crystal, symmetry, system, functional, result
tetragonal Zr2Ge, #140, -, r²SCAN, "density of states within about 0.2 eV of the Fermi level 0.437 states/eV per atom; Drude plasma energy (mean over directions) 3.737 eV; Drude plasma energy (in the basal plane) 2.842 eV; Drude plasma energy (along c) 5.074 eV; resistivity times mean free path, ρλ (mean over directions) 17.93 10⁻¹⁶ Ω m²; resistivity times mean free path, ρλ (in the basal plane) 27.28 10⁻¹⁶ Ω m²"
tetragonal BaGe3Si, #107, -, SCAN, density of states within about 0.2 eV of the Fermi level 0.380 states/eV per atom
tetragonal Ca2HfSe4, #139, -, GGA-PBEsol, density of states within about 0.2 eV of the Fermi level 0.086 states/eV per atom
rhombohedral RbReCl6, #148, -0.5% biaxial strain in the (10-10) plane, GGA-PBEsol, "density of states within about 0.2 eV of the Fermi level 0.564 states/eV per atom; spin polarisation near the Fermi level 99.97 %; largest spin moment on one atom 1.252 μB; energy relative to the unstrained cell 0.078 meV/atom; mean in-plane stress, positive in tension -0.112 GPa"
InYAl, P63/mmc, -, HSEsol+SOC, density of states within about 0.2 eV of the Fermi level 0.342 states/eV per atom
trigonal MgYIr2Ga2, #164, -2% biaxial strain in the (0001) plane, LDA+SOC, density of states within about 0.2 eV of the Fermi level 0.341 states/eV per atom
tetragonal YMo5, #123, on the lattice of ScMo5, r²SCAN, "density of states within about 0.2 eV of the Fermi level 0.715 states/eV per atom; Drude plasma energy (mean over directions) 6.059 eV; Drude plasma energy (in the basal plane) 6.705 eV; Drude plasma energy (along c) 4.498 eV; resistivity times mean free path, ρλ (mean over directions) 8.296 10⁻¹⁶ Ω m²; resistivity times mean free path, ρλ (in the basal plane) 6.684 10⁻¹⁶ Ω m²"
trigonal InGa2PSb2, #156, at 2 GPa, rMS-RPBEl, density of states within about 0.2 eV of the Fermi level 0.077 states/eV per atom
tetragonal ZrTiPd, #129, -, SCAN, density of states within about 0.2 eV of the Fermi level 0.774 states/eV per atom
orthorhombic Ag2GeTe3, #44, -, GGA-PBEsol, density of states within about 0.2 eV of the Fermi level 0.208 states/eV per atom; shear modulus (Hill average) 13.66 GPa; Young's modulus (Hill average) 37.48 GPa; Poisson's ratio (Hill average) 0.372; longitudinal speed of sound in a polycrystal 3.305 km/s; transverse speed of sound in a polycrystal 1.493 km/s
trigonal TaHf4VC3, #156, -, r²SCAN, density of states within about 0.2 eV of the Fermi level 0.677 states/eV per atom; spin polarisation near the Fermi level 6.40 %; largest spin moment on one atom 0.695 μB
MgRuPdIn, F-43m, -1.6% biaxial strain in the (111) plane, LDA, "density of states within about 0.2 eV of the Fermi level 0.392 states/eV per atom; mean Fermi velocity 5.798 10⁵ m/s; energy relative to the unstrained cell 8.547 meV/atom; mean in-plane stress, positive in tension -5.495 GPa"
trigonal Mg6Pd2Cu, #164, -, GGA-PBEsol, density of states within about 0.2 eV of the Fermi level 0.362 states/eV per atom
rhombohedral VNbMoP3, #146, -0.8% biaxial strain in the (0001) plane, GGA-PBEsol, "density of states within about 0.2 eV of the Fermi level 0.488 states/eV per atom; energy relative to the unstrained cell 1.649 meV/atom; mean in-plane stress, positive in tension -2.255 GPa"
trigonal Y2ZnAl3, #156, on the lattice of Y2ZnGa3, r²SCAN, "density of states within about 0.2 eV of the Fermi level 0.470 states/eV per atom; Drude plasma energy (mean over directions) 4.225 eV; Drude plasma energy (in the basal plane) 4.148 eV; Drude plasma energy (along c) 4.375 eV; resistivity times mean free path, ρλ (mean over directions) 15.61 10⁻¹⁶ Ω m²; resistivity times mean free path, ρλ (in the basal plane) 16.57 10⁻¹⁶ Ω m²"
cubic ScAuZnIn, #216, -, HSE, density of states within about 0.2 eV of the Fermi level 0.283 states/eV per atom; mean Fermi velocity 8.956 10⁵ m/s
cubic Ti6IrBi, #200, +1% biaxial strain in the (001) plane, HSE, "density of states within about 0.2 eV of the Fermi level 0.435 states/eV per atom; energy relative to the unstrained cell 2.919 meV/atom; mean in-plane stress, positive in tension 2.777 GPa"
CaMgAgY, F-43m, +2.4% uniaxial strain along [110], rMS-RPBEl, "density of states within about 0.2 eV of the Fermi level 0.799 states/eV per atom; mean Fermi velocity 4.295 10⁵ m/s; energy relative to the unstrained cell 2.548 meV/atom; uniaxial stress, positive in tension 1.305 GPa"
tetragonal Al4La, #139, -, LDA, density of states within about 0.2 eV of the Fermi level 0.537 states/eV per atom
tetragonal Mg2Ti3Ag, #123, -, vdW-DF2, density of states within about 0.2 eV of the Fermi level 1.138 states/eV per atom; spin polarisation near the Fermi level -6.64 %; largest spin moment on one atom 0.811 μB
hexagonal ScPt2Al3, #191, -, HSE, density of states within about 0.2 eV of the Fermi level 0.363 states/eV per atom
orthorhombic MoCo3, #59, -, PBEsol+SOC, "density of states within about 0.2 eV of the Fermi level 0.925 states/eV per atom; largest spin moment on one atom 0.656 μB; largest orbital moment on one atom, in size 0.030 μB"
TaReS3Se, P3m1, -, HSE06+D3(BJ), density of states within about 0.2 eV of the Fermi level 0.533 states/eV per atom; shear modulus (Hill average) 24.89 GPa; Young's modulus (Hill average) 66.10 GPa; elastic constant C11 147.5 GPa; elastic constant C12 119.4 GPa; elastic constant C13 -0.09 GPa
C11b Cr2Al, I4/mmm, +0.8% biaxial strain in the (110) plane, MS2, "density of states within about 0.2 eV of the Fermi level 0.699 states/eV per atom; mean Fermi velocity 3.350 10⁵ m/s; energy relative to the unstrained cell 1.919 meV/atom; mean in-plane stress, positive in tension 3.139 GPa"
YFe2Ga2C, P4/mmm, +3% biaxial strain in the (001) plane, SOGGA, "density of states within about 0.2 eV of the Fermi level 0.837 states/eV per atom; energy relative to the unstrained cell 28.68 meV/atom; mean in-plane stress, positive in tension 10.83 GPa"
rhombohedral MgP3, #166, -, optB88-vdW, density of states within about 0.2 eV of the Fermi level 0.314 states/eV per atom
trigonal PbRu2O6, #162, on the lattice of PbMn2O6, GGA-PBEsol, density of states within about 0.2 eV of the Fermi level 0.638 states/eV per atom
B1 hafnium(III) nitride, -, -1.2% uniaxial strain along [111], GGA-PBEsol, "density of states within about 0.2 eV of the Fermi level 0.292 states/eV per atom; mean Fermi velocity 11.10 10⁵ m/s; energy relative to the unstrained cell 1.856 meV/atom; uniaxial stress, positive in tension -4.226 GPa"
Ru5Ni, P-6m2, -, LDA, density of states within about 0.2 eV of the Fermi level 0.969 states/eV per atom
monoclinic MoSn2Se6, #12, -, rVV10, density of states within about 0.2 eV of the Fermi level 0.508 states/eV per atom; spin polarisation near the Fermi level 16.92 %; shear modulus (Hill average) 17.03 GPa; Young's modulus (Hill average) 44.43 GPa; largest spin moment on one atom 0.465 μB; Poisson's ratio (Hill average) 0.304
rhombohedral Ba2CoSi, #160, -, GGA-PBEsol, density of states within about 0.2 eV of the Fermi level 1.177 states/eV per atom; mean Fermi velocity 2.195 10⁵ m/s; shear modulus (Hill average) 6.09 GPa; Young's modulus (Hill average) 16.59 GPa; elastic constant C11 52.36 GPa; elastic constant C12 26.97 GPa
tetragonal WPd2Ag, #123, -0.75% biaxial strain in the (001) plane, r²SCAN, "density of states within about 0.2 eV of the Fermi level 0.474 states/eV per atom; mean Fermi velocity 5.671 10⁵ m/s; energy relative to the unstrained cell 1.879 meV/atom; mean in-plane stress, positive in tension -2.139 GPa"